Calculated properties

## NaBaVF6 (P312)
r2SCAN+U results
volume: 16.4 Å³/atom

## LiSc(BH<sub>4</sub>)<sub>4</sub> (No. 37)
r²SCAN results
energy above hull: 6 meV/atom
cohesive energy: 3.37 eV/atom
density: 0.89 g/cm³

## TlNb<sub>2</sub>PS<sub>10</sub> (No. 7)
HSE06 results
theoretical least direct gap: 2.17 eV
theoretical band gap with spin-orbit coupling: 2.06 eV
theoretical least direct gap with spin-orbit coupling: 2.10 eV

## C28H24N6 (P-1)
r2SCAN+rVV10 results
mean Bader charge (C): 0.22 e
mean Bader charge (H): 0.06 e
mean Bader charge (N): -1.28 e

## SrPdGe2 (Cmcm)
r²SCAN results
permittivity at 633 nm (ε1): -2.3
permittivity at 633 nm (ε2): 10

## PdGaRhO<sub>6</sub> (No. 102)
r2SCAN shifted to the HSE06 gap results
refractive index at 589 nm (across c): 2.89
refractive index at 589 nm (along c): 3.09

## Cu<sub>3</sub>GeO<sub>4</sub> (No. 121)
r2SCAN+U results
volume: 11.8 Å³/atom

## SrAgF<sub>4</sub> (No. 12)
HSE06 results
sizes of the largest moments within atomic spheres (Ag): 0.62 μB

## NaSbPo<sub>2</sub> (No. 15)
r2SCAN+rVV10 results
sunlight absorbed by an opaque piece: 48 %
daylight through a 10 nm film: 17 %
width of hyperbolic range: 0.00 eV
mean interband ε2 from 800 to 2500 nm: 12

## Ag<sub>2</sub>GaAl<sub>2</sub> (No. 166)
r²SCAN results
energy of formation: 0.01 eV/atom

## YVNi<sub>2</sub>Sn<sub>2</sub> (No. 31)
r2SCAN+SOC results
valence spin splitting: 1 meV
conduction spin splitting: 10 meV
conduction spin splitting coefficient α: 0.28 eV Å

## ScAlCr<sub>2</sub>S<sub>6</sub> (No. 146)
r²SCAN results
quadrupole coupling size (Al): 0.859 MHz
highest NQR line (Al): 0.258 MHz